Simulation summary

At the DFT (r2SCAN) level, a (110)-oriented surface of hawleyite (CdS) shows a surface energy per unit area of 0.46 J m-2.
At the DFT (r2SCAN) level, a (100)-oriented La3 O12 Sc5 surface (Ia-3d) (remark: may be polar) shows a surface energy per unit area of 1.54 J m-2.
At the r²SCAN+rVV10 level, a (20-1)-oriented N2 W1 Y1 surface (P-1) (remark: perhaps lowered by a distortion) shows a surface energy per unit area of 1.56 J m-2.
At the DFT (r2SCAN) level, a (100)-oriented As1 K1 Mg1 O4 surface (Pna2₁) shows a surface energy per unit area of 0.45 J m-2.